crystal & system & method & remark & initial-state O 1s binding-energy shift (relative to its element's mean in the defect-free film) [eV] & initial-state O 1s binding-energy shift (relative to the same atom without the defect) [eV] \\
\hline
low-density amorphous InGaZnO4 (5.53 g/cm³) & O atom (bonded to 2 Ga and 1 Zn; 3.79 Å from the defect) at interstitial H (charge +1; as a hydroxyl; nearest metals Zn at 2.5 Å, Ga at 2.5 Å, Zn at 2.5 Å, Ga at 2.7 Å and Zn at 3.0 Å) & r²SCAN & not checked against measurements; a learned potential made the glass; without the cell's charged background, about 0.2 eV higher per unit of positive charge; with the core hole its sign may differ & 0.70 & 0.38 \\
amorphous In2O3 & O atom (bonded to 4 In; 2.75 Å from the defect) at an O vacancy (charge 0; the missing O was bonded to 4 In; nearest metals In at 1.8 Å, In at 2.2 Å, In at 2.9 Å, In at 3.0 Å and In at 3.1 Å) & r²SCAN & not checked against measurements; a learned potential made the glass; it may ionize in a larger cell; includes a lasting rearrangement of the glass; with the core hole its sign may differ & 0.71 & 0.24 \\
amorphous In-Ga-Zn oxide (In:Ga:Zn = 1:1:2) & O atom (bonded to 2 Ga and 1 Zn; 2.98 Å from the defect) at interstitial H (charge -1; as a hydroxyl; nearest metals Ga at 2.3 Å, Zn at 2.4 Å, Zn at 2.5 Å, Ga at 2.6 Å and In at 2.8 Å) & r²SCAN & not checked against measurements; a learned potential made the glass; metals trap two of the electrons, and in HSE06 such forms are almost never as stable as charge +1; includes a lasting rearrangement of the glass; without the cell's charged background, about 0.2 eV higher per unit of positive charge; with the core hole its sign may differ & 0.04 & 0.19 \\
amorphous oxide with a metal composition of In:Ga:Zn = 5:1:6 & O atom (bonded to 2 In and 1 Zn; 3.29 Å from the defect) at an O vacancy holding one H (charge +1; as H on metal; the missing O was bonded to 1 In, 1 Ga and 2 Zn; nearest metals Ga at 1.8 Å, Zn at 2.0 Å, In at 2.1 Å, Zn at 2.7 Å and Zn at 3.0 Å) & r²SCAN & not checked against measurements; a learned potential made the glass; without the cell's charged background, about 0.2 eV higher per unit of positive charge; with the core hole its sign may differ & -0.19 & -0.03 \\
amorphous oxide with a metal composition of In:Ga:Zn = 5:1:3 & O atom (bonded to 4 In; 3.97 Å from the defect) at an O vacancy (charge +2; the missing O was bonded to 4 In; nearest metals In at 2.1 Å, In at 2.4 Å, In at 2.5 Å, In at 2.6 Å and Zn at 3.7 Å) & r²SCAN & not checked against measurements; a learned potential made the glass; without the cell's charged background, about 0.2 eV higher per unit of positive charge; with the core hole its sign may differ & 0.24 & -0.27 \\
amorphous In-Ga-Zn oxide (In:Ga:Zn = 4:2:3) & O atom (bonded to 2 In and 2 Zn; 3.59 Å from the defect) at an O vacancy holding one H (charge -1; as H on metal; the missing O was bonded to 2 In and 2 Ga; nearest metals In at 1.5 Å, Zn at 1.7 Å, In at 2.3 Å, Ga at 2.8 Å and Ga at 3.7 Å) & r²SCAN & not checked against measurements; a learned potential made the glass; metals trap two of the electrons, and in HSE06 such forms are almost never as stable as charge +1; without the cell's charged background, about 0.2 eV higher per unit of positive charge; with the core hole its sign may differ & -0.04 & -0.09 \\
amorphous In-Ga-Zn oxide (In:Ga:Zn = 4:1:1) & O atom (of a hydroxyl; neighbours In at 2.18 Å (which has 6 O), In at 2.21 Å (6 O); H at 0.980 Å; 0.98 Å from the defect) at interstitial H (charge -1; as a hydroxyl; nearest metals In at 2.3 Å, Zn at 2.4 Å, In at 2.6 Å, In at 2.7 Å and In at 3.4 Å) & r²SCAN & not checked against measurements; a learned potential made the glass; it may ionize in a larger cell; metals trap two of the electrons, and in HSE06 such forms are almost never as stable as charge +1; includes a lasting rearrangement of the glass; without the cell's charged background, about 0.2 eV higher per unit of positive charge; with the core hole its sign may differ & 0.69 & 0.26 \\
amorphous indium-zinc oxide (1:3 In:Zn) & O atom (bonded to 2 In and 2 Zn; 2.96 Å from the defect) at interstitial H (charge -1; as a hydroxyl; nearest metals Zn at 2.3 Å, Zn at 2.5 Å, Zn at 2.6 Å, In at 2.7 Å and Zn at 3.0 Å) & r²SCAN & not checked against measurements; a learned potential made the glass; it may ionize in a larger cell; metals trap two of the electrons, and in HSE06 such forms are almost never as stable as charge +1; without the cell's charged background, about 0.2 eV higher per unit of positive charge; with the core hole its sign may differ & 0.12 & -0.17 \\
amorphous oxide with a metal composition of In:Ga:Zn = 10:1:1 & O atom (bonded to 3 In; 2.53 Å from the defect) at an O vacancy holding two H (charge +2; as one H on metal and a hydroxyl; the missing O was bonded to 3 In; nearest metals In at 1.8 Å, In at 2.3 Å, In at 2.3 Å, In at 3.2 Å and In at 3.6 Å) & r²SCAN & not checked against measurements; a learned potential made the glass; without the cell's charged background, about 0.2 eV higher per unit of positive charge; with the core hole its sign may differ & 0.48 & 0.23 \\
amorphous indium-zinc oxide (1:1 In:Zn) & O atom (bonded to 4 In and 1 Zn; to 3 In and 1 Zn without the defect; 3.89 Å from the defect) at an O vacancy holding one H (charge -1; as H on metal; the missing O was bonded to 2 In and 1 Zn; nearest metals In at 1.6 Å, In at 1.8 Å, Zn at 2.3 Å, In at 3.2 Å and In at 3.3 Å) & r²SCAN & not checked against measurements; a learned potential made the glass; the structure isn't a minimum in HSE06; it may ionize in a larger cell; metals trap two of the electrons, and in HSE06 such forms are almost never as stable as charge +1; without the cell's charged background, about 0.2 eV higher per unit of positive charge; with the core hole its sign may differ & -0.31 & 0.05 \\
amorphous indium-gallium oxide (3:1 In:Ga) & O atom (bonded to 2 In and 1 Ga; 1.89 Å from the defect) at interstitial H (charge +1; as a hydroxyl; nearest metals In at 2.4 Å, Ga at 2.6 Å, In at 2.7 Å, In at 2.9 Å and Ga at 3.2 Å) & r²SCAN & not checked against measurements; a learned potential made the glass; without the cell's charged background, about 0.2 eV higher per unit of positive charge; with the core hole its sign may differ & 0.09 & 0.25 \\
amorphous In-Ga oxide (In:Ga = 1:1) & O atom (bonded to 1 In and 2 Ga; to 3 Ga without the defect; 1.52 Å from the defect) at an O vacancy (charge +2; the missing O was bonded to 1 In and 2 Ga; nearest metals Ga at 1.7 Å, Ga at 1.8 Å, In at 2.1 Å, Ga at 3.0 Å and Ga at 3.2 Å) & r²SCAN & not checked against measurements; a learned potential made the glass; without the cell's charged background, about 0.2 eV higher per unit of positive charge; with the core hole its sign may differ & -0.07 & -0.44 \\